DFT results

[DFT-r2SCAN] scheelite-type OsRbO4: enthalpy of formation = -1.40 eV per atom
[DFT-r2SCAN] rhenium iridium boride (ReIrB4) [#51]: enthalpy of formation = -0.27 eV per atom
[r2SCAN+rVV10] Cs6Ba2Pd intermetallic [#164]: enthalpy of formation = -0.09 eV per atom
[r2SCAN+rVV10] CsSb2I7 [Fmm2]: enthalpy of formation = -0.61 eV per atom